t-ZrO₂ (space group P42/nmc) co-doped with 3.12% Gd and 3.12% Ga on cation sites plus 1.56% compensating V_O per O site (σ = 0, single SQS configuration, Zr₃₀GdGaO₆₃) was studied in r2SCAN+rVV10, where its volume per cation site equals 33.62 Å³.
SiN(CH₃)₂/NiSi(111) with mixed Ni/Si termination was studied in rev-vdW-DF2, where its total net Bader charge summed over the adsorbate atoms equals -0.31 e, its work-function difference between the surface with and without the adsorbate, one adsorbate per 1.16 nm² equals -0.93 eV and its maximum harmonic vibrational wavenumber of the adsorbate equals 3023 1/cm.
Within rev-vdW-DF2, an ordered monolayer of the amine C8H19N (R-NH2 → RNH2*, R = octyl) on bare (111) surface of Cu₂O (remark: this kind of calculation missed its lab check; a non-stoichiometric surface may be more stable; at one density or more, not every molecule is bonded to the surface; at one density or more, includes a rearrangement of the surface) is found to have a surface coverage giving the lowest energy per molecule, out of 3.23 and 4.84 of 3.23 molecules/nm².
Within CCSD(T)//ωB97X-D3(BJ), the gas-phase dissociation SiFCl2 → SiFCl + Cl (remark: not checked against measurements) is found to have a bond strength (BDE, 0 K) of 2.69 eV.
An O atom (of a hydroxyl; neighbours Zn at 1.97 Å (which has 4 O), In at 2.12 Å (6 O); H at 0.971 Å; 0.97 Å from the defect) at interstitial H (charge +1; as a hydroxyl; nearest metals Zn at 2.4 Å, In at 2.7 Å, Zn at 2.9 Å, Ga at 3.0 Å and Zn at 3.0 Å) in amorphous InGaZnO₄ generated with a cooling rate of 3 K/ps (broadening of 1 eV, energy axis shifted so the ZnO peak matches experiment) was studied in r2SCAN with a full core hole (remark: such values missed their lab check; a learned potential made the glass; includes a lasting rearrangement of the glass), where its oxygen K-edge photoabsorption onset (defined by σ reaching 0.25 Mb) equals 533.37 eV, its O K-edge absorption centroid position in the 528–548 eV window equals 539.36 eV, its energy of the 1st of 3 peaks in the oxygen K-edge X-ray absorption spectrum equals 536.6 eV, its hν at the 2nd of 3 O K-edge absorption maxima equals 538.9 eV and its O K-edge XAS peak energy E_peak (3rd of 3) equals 546.8 eV.
the gas-phase dissociative ionization e⁻ + Sb(OEt) → Sb⁺ + OEt + 2 e⁻ was studied in CCSD(T)//ωB97X-D3(BJ) (remark: not checked against measurements; an atom's spin-orbit lowering may be too small; a structure keeps a stray imaginary mode), where its thermochemical threshold at 0 K equals 11.16 eV.
Within r²SCAN, the 96 O atoms in amorphous oxide with a metal composition of In:Ga:Zn = 3:1:2 (quenched, defect-free, sample ID 4) (remark: such values missed their lab check; a learned potential made the glass) is found to have a mean absolute C_Q(¹⁷O) (all sites) of 3.32 MHz, a mean absolute ¹⁷O quadrupolar coupling constant C_Q over the 34 sites coordinated by 3 metal atoms of 4.63 MHz and a mean absolute ¹⁷O quadrupolar coupling constant C_Q over the 61 sites coordinated by 4 metal atoms of 2.62 MHz.
Within transition-state theory on r2SCAN+rVV10, the etch step (*Si)2SiCl2 → the surface without it + SiCl2(g) (SiCl2 leaving; once the site has reacted with 1 HCl) on Cl-terminated Si(100)-(2×1), one Cl per dimer atom (1.18 nm^2 surface supercell) (remark: this method missed its lab check on barriers; includes the strain of a crowded layer; the products lie above the transition state) is found to have a log10 of the rate constant for crossing the barrier (in s⁻¹) at 25 °C of -25.9, a log10 of the rate constant for crossing the barrier (in s⁻¹) at 250 °C of -8.9 and a log10 of the rate constant for crossing the barrier (in s⁻¹) at 600 °C of 0.2.
Within r²SCAN, an O atom (bonded to 1 In, 1 Ga and 2 Zn; to 1 In and 2 Zn without the defect; 2.62 Å from the defect) at an O vacancy holding two H (charge 0; as two H on metals; the missing O was bonded to 2 In and 2 Zn; nearest metals In at 2.2 Å, In at 2.2 Å, Zn at 2.6 Å, Zn at 3.1 Å and In at 3.7 Å) in amorphous oxide with a metal composition of In:Ga:Zn = 2:1:2 (remark: not checked against measurements; a learned potential made the glass; with the core hole its sign may differ) is found to have an initial-state O 1s core-level shift (CLS) from the mean O binding energy in the defect-free film of -0.19 eV and an O 1s BE shift (initial state only, same atom, defective minus pristine) of -0.09 eV.
Within GGA-PBEsol, wz-GaN:Zn,Si with 8.33% Zn and 8.33% Si as percentages of all cation sites (0 GPa, Ga₄₀Zn₄Si₄N₄₈ quasirandom supercell, single configuration, one polar domain) (remark: the same calculation in r2SCAN+rVV10 missed its lab check) is found to have a piezoelectric strain constant d33 of 2.7 pm/V, a piezoelectric strain constant d31 of -1.5 pm/V, a piezoelectric strain constant d15 of -3.2 pm/V and a clamped-film piezoelectric coefficient d33,f along c of 1.91 pm/V.
Within r2SCAN-D4//ωB97X-D3(BJ), gas-phase NH₂⁺ formation via e⁻ + WF₃(NH₂) → WF₃ + NH₂⁺ + 2e⁻ (remark: not checked against measurements; a ground state's spin is unsure) is found to have a thermochemical threshold at 0 K of 14.78 eV.
Within r2SCAN+rVV10, the reaction Hf(OtBu)4 → C16H35HfO4* + H* (by C-H scission; Hf(OtBu)4 = tetrakis(tert-butoxo)hafnium) at a full inhibitor layer of acetylacetone (enol) (bound by Hacac → C5H7O2* + ½ H2; 2.7 per nm²), less one molecule per cell, on bare W(110) surface (simulation cell cross-section 1.48 nm²) (remark: not checked against measurements) is found to have a transition-state energy relative to the separated reactants of -0.40 eV, an activation energy E_a referenced to the adsorbed state of 0.67 eV, a transition-state energy difference between the inhibited and uninhibited surfaces (inhibited − uninhibited, each at its best site) of 2.50 eV and a final-state energy with products adsorbed, relative to reactants at infinite separation of -1.27 eV.
the reaction Zn(iPr-amd)* → Zn* + iPr-amd* on Cu(111) (iPr-amd: N,N'-diisopropylacetamidinate) was studied in r2SCAN+rVV10//rev-vdW-DF2 (remark: the same calculation in rev-vdW-DF2 missed its lab check; the saddle has no imaginary mode on a rigid slab), where its forward barrier E_a,fwd, referenced to the adsorbed reactant equals 0.51 eV.
Within r²SCAN, an O vacancy (charge +1; the missing O was bonded to 1 In and 2 Ga; nearest metals Ga at 1.6 Å, Ga at 2.8 Å, In at 2.8 Å, In at 2.9 Å and Zn at 3.2 Å) in amorphous oxide with a metal composition of In:Ga:Zn = 1:2:1 (remark: not checked against measurements; a learned potential made the glass; this form is never the stable one in HSE06) is found to have a standard deviation σ of the entire In, Ga and H hyperfine pattern in ESR of 128.9 mT, a root-mean-square width of the entire electron spin resonance spectrum arising from indium, gallium and hydrogen hyperfine interactions (neglecting the nucleus that broadens it most) of 21.6 mT and a spin participation ratio (as a fraction of a cell of about 170 atoms) of 0.023.
the reactant complex of the gas-phase ligand exchange Rh(acac)(cod) + BH3 → RhH(cod) + BH2OC(CH3)(CHC(CH3)(O)) (singlet; acac: acetylacetonate, cod: 1,5-cyclooctadiene) was studied in r2SCAN-D4//ωB97X-D3(BJ) (remark: not checked against measurements), where its ΔH(298 K) relative to separated reactants equals -75.4 kJ mol⁻¹.
Within ωB97X-D3(BJ), gaseous Sn(iPr)(NMe2)3⁻ (doublet, anion of: tris(dimethylamido)(isopropyl)tin) is found to have a zero-point energy of 9.150 eV.
Within RPBE//r2SCAN+rVV10, the etch step *HfCl3 + *O + HF(g) + H2O(g) → *HfCl3-F + *O-H + H2O(g) (HF splitting its H-F bond over HfCl3 and O, with H2O as the proton's relay) on chlorinated monoclinic HfO₂(1̄11) at 2.3 terminal plus 6.9 bridging Cl per nm² (1.31 nm^2 surface supercell) (remark: not checked against measurements; a barrierless path may exist; a better way to the gas may need less; a higher saddle may lie on the way; a lower path may exist; includes the strain of a crowded layer; the products lie above the transition state; the saddle covers only a later part of the step) is found to have a maximum energy climb along the path through desorption, from any state to a later one of 1.29 eV.
The Fᵢ defect in HfZrO₄ (P2₁, #4) (alloy with an ordered atomic arrangement) was studied in DD-RSH-CAM (remark: a lower state may be missing; this method missed its lab check), where its lowest stable charge state equals -1 e.
Within r2SCAN+rVV10, Zn adatom on a free-standing 1H-WS₂ monolayer with a V_S2 column vacancy (top and bottom S of the same column missing) (remark: not checked against measurements) is found to have a penetration barrier through the sheet from the landing site of 3.37 eV.
Within HSE, the N_O-Cuᵢ complex in quartz (SiO₂) (P3₂21, #154) (charge +1, spin 1/2, about C1 symmetry, nucleus: O with 2 Si at 1.63 to 1.64 Å, 2.64 Å from the atom with the most spin) is found to have a ¹⁷O principal hyperfine coupling constant (smallest in magnitude) of -8.54 MHz, a ¹⁷O principal hyperfine coupling constant (middle by magnitude) of -8.86 MHz, a principal component of A(¹⁷O) with the largest absolute value of -16.7 MHz and a core contribution to the ¹⁷O Fermi contact term of 1.69 MHz.
polar orthorhombic HfO₂ (space group 29) with cation-site Cd at 6.25% and compensating O vacancies on 3.12% of the O sublattice (stress-free, one Hf₃₀Cd₂O₆₂ SQS, homogeneous ferroelectric reversal along the tetragonal-mediated path) was studied in r2SCAN+rVV10 (remark: this method missed its lab check; the tetragonal structure is distorted; real films switch at far lower fields), where its intrinsic coercive field from max. dE/dP along the path, forward switching equals 17.2 MV/cm and its ideal coercive field from the steepest point of the switching energy profile, backward equals 12.0 MV/cm.
Within RPBE on rescaled r2SCAN geometries, a freestanding nanowire (growth direction [0001], diameter 0.99 nm) of Ru (P6₃/mmc, #194) (24 atoms per period) (remark: functionals differ widely on its moments) is found to have a maximum atomic magnetic moment of 0.79 μB, a lowest site magnetic moment (largest moment taken as positive) of -0.79 μB and a summed site magnetic moments Σm_i per 24-atom cell of 0.00 μB.
Within ωB97M-V//ωB97X-D3(BJ), the gas-phase dissociative electron attachment e⁻ + SiCpF3 → SiF3 + Cp⁻ (remark: not checked against measurements) is found to have a thermochemical threshold at 0 K of 1.76 eV.
Within ωB97M-V//ωB97X-D3(BJ), gaseous WSF (name: fluorosulfidotungsten) is found to have a positive-ion energy change on relaxing from the neutral's geometry of -0.77 eV.
The reaction O-H* + Ru(EtCp)2 → O-Ru(EtCp)* + EtCpH (Ru(EtCp)2 = bis(ethylcyclopentadienyl)ruthenium) at a full inhibitor layer of butylphosphonic acid (bound by BuPO3H2 + OH* → PC4H10O3* + H2O; 1.4 per nm²) on amorphous WO3 with 4.1 OH per nm² (a model of tungsten's native oxide) (1.46 nm² cell, gas at 10 Pa) was studied in transition-state theory on r2SCAN+rVV10 (remark: not checked against measurements; an upper limit; from a constrained structure, not a true saddle; its electronic state is in doubt; one patch of a glass that a learned potential made; with estimated vibrations), where its Arrhenius activation energy of the surface reaction starting from the adsorbed state at 250 °C equals 1.27 eV, its log10 A (s⁻¹), reaction from the adsorbed state, 250 °C equals 13.2 and its lg(k/s⁻¹) for the reaction starting from the adsorbed state, 250 °C equals 0.9.
an N dangling bond (backed by two Si) with added F near the interface of Si4O5N2 on Si(001) (3.7 Å into the amorphous Si4O5N2 from interface 2) was studied in r²SCAN (remark: one site in one model; shallow levels aren't counted; a lower structure may be missing), where its equilibrium charge state for any Fermi level position in the Si gap equals 0.00 e.
Within DFT-LDA, tetragonal (P42/nmc) ZrO2 with Ce on 6.25% of the cation sites (stress-free, one quasi-random Zr30Ce2O64 cell) (remark: the same calculation in r2SCAN+rVV10 missed its lab check) is found to have an average low-frequency dielectric constant at constant strain of 38.8, a minimum principal static dielectric constant (clamped, constant strain) of 22.0, an intermediate principal value of the clamped static dielectric tensor of 45.6 and a maximum principal value of the clamped static dielectric tensor (constant strain) of 48.8.
Within transition-state theory on r2SCAN+rVV10, the reaction Hf(OiPr)4 → Hf(OiPr)3* + OiPr* (with further changes of bonds; Hf(OiPr)4 = tetraisopropoxohafnium) on bare C54-TiSi2(001) (1.57 nm² cell, gas at 10 Pa) (remark: this method missed its lab check on sticking probabilities; a higher saddle may lie on the way; a lower path may exist; includes a rearrangement of the surface; other bonds change too; the product can fall back, so it assumes a further step that takes 1 s; the slab has a lower form) is found to have a log10(r_net / s⁻¹) per site at 150 °C, competing reactions neglected of -2.8, a log10(r_net / s⁻¹) per site at 250 °C, competing reactions neglected of -2.1, a log10(r_net / s⁻¹) per site at 350 °C, competing reactions neglected of -1.6 and a log10(r_net / s⁻¹) per site at 450 °C, competing reactions neglected of -1.3.
Within transition-state theory on rev-vdW-DF2//r2SCAN+rVV10 (no better than guessing on published processes), the initial uptake of tricarbonyl(trimethylenemethane)ruthenium after the inhibitor trimethoxy(propyl)silane (100 Pa; a full layer wherever it stays) on bare Ru(0001) versus amorphous Ta2O5 with 4.7 OH per nm² (precursor at 10 Pa) (remark: this method missed its lab check on sticking probabilities; first steps on ideal surfaces, not a film's selectivity; one patch of a glass that a learned potential made; the limits are for a further step that takes 1 s or no time; the slab has a lower form; this approach missed its lab check on selectivity; uptake on Ru(0001) may be too high; uptake on Ta2O5 may be too high) is found to have a lower limit of the common logarithm of the Ru(0001)-to-Ta₂O₅ uptake-rate ratio at 250 °C of 5.1 and an upper limit of log10 of the uptake rate on Ru(0001) over that on Ta₂O₅ at 250 °C of 6.7.
the gas-phase reaction AlH3(OH2) → AlH3 + H2O was studied in ωB97M-V//PBE0-D3(BJ) (remark: this method missed its lab check), where its bond dissociation enthalpy at 298 K equals 76.9 kJ mol⁻¹, its ΔG (298 K, 1 bar) equals 43 kJ mol⁻¹, its ΔG (500 K, 1 bar) equals 19 kJ mol⁻¹ and its ΔG (700 K, 1 bar) equals -3 kJ mol⁻¹.
V_O at the 180° (010) domain wall in orthorhombic Pca2_1 Hf₀.₅Zr₀.₅O₂ (with the tetragonal pattern reversed and the polar layers in register, which is locally Pbca, cations ordered in planes that alternate along c, at +1% biaxial strain across the polar axis, charge +2, defect at (0.25, 0.75, 0.25) of the non-polar parent's cell, 3-fold O site, one defect per 53 Å² of wall) was studied in r2SCAN on r2SCAN+rVV10 geometries (remark: not checked against measurements; uncorrected for its images' field, which can attract the wall), where its energy of attraction between the defect and the domain wall (negative if they repel) equals 0.000 eV and its magnitude of the defect energy difference between the two domains equals 0.000 eV.
An inhibitor layer of butyl(dimethylamino)dimethylsilane (bound by SiMe2(nBu)(NMe2) → SiC8H20N* + ½ H2) on bare Mo(110) (1.54 nm² cell, 0.7 molecules per nm²) was studied in r2SCAN+rVV10, where its work function (WF) equals 3.69 eV.